LDA gives IrRu3 (Cmmm) a density of states within about 0.2 eV of the Fermi level of 0.900 states/eV per atom and a mean Fermi velocity of 6.707 10⁵ m/s.

r²SCAN+SOC gives Pt₂ScSi₂ (No. 12) a density of states within about 0.2 eV of the Fermi level of 0.311 states/eV per atom.

r²SCAN+SOC gives Mg2La2Pd (I4/mmm) (+1.5% biaxial strain in the (001) plane) (remark: doubtful) a density of states within about 0.2 eV of the Fermi level of 0.737 states/eV per atom.

HSE06 gives AlCuRu₂ (No. 166) (at the lattice parameters of Ru₂NiCu) (remark: doubtful) a density of states within about 0.2 eV of the Fermi level of 0.493 states/eV per atom.